* 2H-MoSe₂ (P63/mmc) with a substitutional Sb_Se density of 6.7×10²⁰ cm⁻³ (2.08% of the Se sublattice), layered crystal in bulk form, neutral dopant superlattice, r2SCAN+rVV10 cell parameters of the undoped host, SOC excluded: HSE06 on r²SCAN+rVV10 geometries (remark: this method missed its lab check) optical mass m_opt of the pristine host in the rigid-band approximation (RBA) at equivalent hole doping 0.911 mₑ, unscreened plasma energy Ep for an equal density of holes in the frozen band structure of the undoped crystal 1.01 eV
* 2H-MoSe2 (P63/mmc) with I on 6.25% of the Se sites (2.0×10²¹ cm⁻³), bulk layered crystal, periodic array of neutral dopants, at the undoped r2SCAN+rVV10 lattice, no spin-orbit coupling: TASK on r²SCAN+rVV10 geometries (remark: the same calculation in HSE06 missed its lab check; the sampled k-points may miss some valleys) optical effective mass of the undoped host with the same number of electrons added in a jellium background 0.848 mₑ, unscreened plasma frequency of the undoped host with the same number of electrons in a jellium background 1.81 eV
* BAs (F-43m) with Be on 1.56% of the B sites (5.7×10²⁰ cm⁻³), periodic array of neutral dopants, at the undoped r2SCAN lattice, no spin-orbit coupling: LAK on r²SCAN geometries (remark: the same calculation in HSE06 missed its lab check) optical mass m_opt of the pristine host in the rigid-band approximation (RBA) at equivalent hole doping 0.338 mₑ, unscreened plasma energy Ep for an equal density of holes in the frozen band structure of the undoped crystal 1.53 eV
* P-site-doped GaP (F-43m) with 7.7×10²⁰ S atoms per cm³ (3.12% of that sublattice), neutral dopants arranged periodically, fixed undoped r2SCAN cell, without spin-orbit interaction: HSE06 on r²SCAN geometries (remark: this method missed its lab check; the sampled k-points may miss some valleys) optical effective mass of the undoped host with the same number of electrons added in a jellium background 0.418 mₑ, unscreened plasma frequency of the undoped host with the same number of electrons in a jellium background 1.60 eV
* SiGe (F-43m) with V on 6.25% of the Ge sites (1.5×10²¹ cm⁻³), ordered alloy, periodic array of neutral dopants, at the undoped r2SCAN lattice, no spin-orbit coupling: LAK on r²SCAN geometries (remark: the same calculation in HSE06 missed its lab check) optical mass m_opt of the pristine host in the rigid-band approximation (RBA) at equivalent hole doping 0.363 mₑ, unscreened plasma energy Ep for an equal density of holes in the frozen band structure of the undoped crystal 2.36 eV
* As-site-doped BAs (F-43m) with 5.7×10²⁰ Se atoms per cm³ (1.56% of that sublattice), neutral dopants arranged periodically, fixed undoped r2SCAN cell, without spin-orbit interaction: LAK on r²SCAN geometries (remark: the same calculation in HSE06 missed its lab check) electron optical mass (pristine host, rigid-band model, same carrier concentration) 0.335 mₑ, unscreened plasma frequency ħω_p (rigid-band model of the undoped host, same electron density) 1.53 eV
* 2H-MoSe₂ (P63/mmc) with a substitutional I_Se density of 3.2×10²⁰ cm⁻³ (1% of the Se sublattice), layered crystal in bulk form, neutral dopant superlattice, r2SCAN+rVV10 cell parameters of the undoped host, SOC excluded: r²SCAN on r²SCAN+rVV10 geometries (remark: the same calculation in HSE06 missed its lab check) electron optical mass (pristine host, rigid-band model, same carrier concentration) 0.638 mₑ, unscreened plasma frequency ħω_p (rigid-band model of the undoped host, same electron density) 0.835 eV
* B-site-doped BAs (F-43m) with 5.7×10²⁰ Si atoms per cm³ (1.56% of that sublattice), neutral dopants arranged periodically, fixed undoped r2SCAN cell, without spin-orbit interaction: TASK on r²SCAN geometries (remark: the same calculation in HSE06 missed its lab check) electron optical mass (pristine host, rigid-band model, same carrier concentration) 0.312 mₑ, unscreened plasma frequency ħω_p (rigid-band model of the undoped host, same electron density) 1.59 eV
* BAs (space group F-43m) doped with Si to 1.1×10²¹ cm⁻³ (3.12% substitution of B), neutral dopants arranged periodically, fixed undoped r2SCAN cell, without spin-orbit interaction: HSE06 on r²SCAN geometries (remark: this method missed its lab check) electron optical mass (pristine host, rigid-band model, same carrier concentration) 0.368 mₑ, unscreened plasma frequency ħω_p (rigid-band model of the undoped host, same electron density) 2.07 eV
* BP (F-43m) with Sn on 1.56% of the B sites (6.7×10²⁰ cm⁻³), periodic array of neutral dopants, at the undoped r2SCAN lattice, no spin-orbit coupling: r²SCAN (remark: the same calculation in HSE06 missed its lab check) electron optical mass (pristine host, rigid-band model, same carrier concentration) 0.376 mₑ, unscreened plasma frequency ħω_p (rigid-band model of the undoped host, same electron density) 1.57 eV
* cubic SiC (3C, F-43m) doped with 7.6×10²⁰ cm⁻³ Se (1.56% of the C sites), neutral dopants arranged periodically, fixed undoped r2SCAN cell, without spin-orbit interaction: HSE06 on r²SCAN geometries (remark: this method missed its lab check) electron optical mass (pristine host, rigid-band model, same carrier concentration) 0.362 mₑ, unscreened plasma frequency ħω_p (rigid-band model of the undoped host, same electron density) 2.40 eV
* Si3Ge (P-4m2) with B on 1.04% of the Si sites (3.8×10²⁰ cm⁻³), ordered alloy, periodic array of neutral dopants, site beside 4 Si, at the undoped r2SCAN lattice, site symmetry -42m, no spin-orbit coupling: r²SCAN (remark: the same calculation in HSE06 missed its lab check; another form is close in energy, and other methods may prefer it) optical mass m_opt of the pristine host in the rigid-band approximation (RBA) at equivalent hole doping 0.324 mₑ, unscreened plasma energy Ep for an equal density of holes in the frozen band structure of the undoped crystal 1.27 eV